DFT results

| formula | system | functional | remark | principal ¹³C hyperfine coupling constant of smallest magnitude [MHz] | principal ¹³C hyperfine coupling constant of intermediate magnitude [MHz] | principal ¹³C hyperfine coupling constant of largest magnitude [MHz] | core-polarization contribution to the ¹³C isotropic hyperfine coupling constant [MHz] |
|---|---|---|---|---|---|---|---|
| 3C-SiC | Rh_Si, 3C polytype, charge -1, spin 1, about Cs symmetry, nucleus: C with 3 Si at 1.84 to 1.87 Å and 1 Rh at 2.02 Å, 2.02 Å from the atom with the most spin, the lower in isotropic coupling's size of 2 such | HSE | the ground state is unsure | -1.36 | -3.99 | 9.81 | -4.82 |